Simulation summary

Q: What does r²SCAN give for substitutional S (on Si) at the (131) twin interface in Strukturbericht C54 TiSi2 (1.37 solute atoms per nm², with a the shortest axis and c the longest) (remark: not checked against measurements)?
A: The segregation energy from the same sort of site in bulk TiSi2 (negative if bound) at the most stable site is -0.26 eV.